DFT results

## Ti$_{6}$CoGa$_{2}$ [#189]
DFT (r2SCAN) results
average partial charge on titanium by Bader partitioning: 0.96 e
average partial charge on cobalt by Bader partitioning: -2.30 e
average partial charge on gallium by Bader partitioning: -1.73 e

## V3Cr3B4 [Amm2]
DFT (r2SCAN) results
average partial charge on vanadium by Bader partitioning: 0.90 e
average partial charge on chromium by Bader partitioning: 0.61 e
average partial charge on boron by Bader partitioning: -1.13 e

## CaVGe3 [P63/mmc]
DFT (r2SCAN) results
average partial charge on calcium by Bader partitioning: 1.38 e
average partial charge on vanadium by Bader partitioning: 0.88 e
average partial charge on germanium by Bader partitioning: -0.76 e

## Sr$_{3}$RhO$_{6}$ [#12]
DFT (r2SCAN) results
average partial charge on strontium by Bader partitioning: 1.61 e
average partial charge on rhodium by Bader partitioning: 2.04 e
average partial charge on oxygen by Bader partitioning: -1.14 e

## WCr$_{5}$ [#65]
DFT (r2SCAN) results
average partial charge on tungsten by Bader partitioning: -0.62 e
average partial charge on chromium by Bader partitioning: 0.12 e

## AgMgNiCl$_{6}$ [#15]
r2SCAN+U results
average partial charge on silver by Bader partitioning: 0.88 e
average partial charge on magnesium by Bader partitioning: 1.74 e
average partial charge on nickel by Bader partitioning: 1.18 e
average partial charge on chlorine by Bader partitioning: -0.63 e

## Tl2SnAs2O6 [P-3m1]
r2SCAN+rVV10 results
average partial charge on thallium by Bader partitioning: 0.74 e
average partial charge on tin by Bader partitioning: 2.57 e
average partial charge on arsenic by Bader partitioning: 1.73 e
average partial charge on oxygen by Bader partitioning: -1.25 e

## La2CrC2 [C2/m]
DFT (r2SCAN) results
average partial charge on lanthanum by Bader partitioning: 1.43 e
average partial charge on chromium by Bader partitioning: 0.64 e
average partial charge on carbon by Bader partitioning: -1.75 e